Within r²SCAN, rhombohedral Ca4CrRe2O12 (R-3m, No. 166) is found to have a largest on-site spin moment of 2.570 μ_B.
A two-dimensional crystal of WSTe was studied in GGA-PBE, where its calculated bandgap energy equals 1.33 eV.
Within PET-OMat-S (machine-learned potential), trigonal Ga3Sb2As (P3m1, No. 156) is found to have a volume per atom of 28.0 Å^3/atom.
Within GGA-PBE, a sheet of AsI3 (+2% biaxial strain in its plane) is found to have a calculated minimum direct band gap of 2.353 eV.
Within DFT-LDA, rhombohedral KHgAs3O6 (R3, No. 146) is found to have a volume per atom of 18.4 Å^3/atom.
Within r²SCAN+rVV10, Sn2S2SeTe (P3m1) (+2% biaxial strain in the (0001) plane) is found to have a D(E) averaged from about 0.2 eV below to about 0.2 eV above EF of 0.187 states/eV per atom.
Within SCAN, orthorhombic TiCoCu2 (Pmmm, No. 47) (+1.5% uniaxial strain along [100]) (remark: doubtful) is found to have a total magnetic moment per atom of 0.09 Bohr magnetons per atom.
Within HSE06@PBE, orthorhombic LaLuAl2O6 (Imm2, No. 44) (-1.5% biaxial strain in the (100) plane) is found to have a calculated minimum direct band gap of 6.343 eV.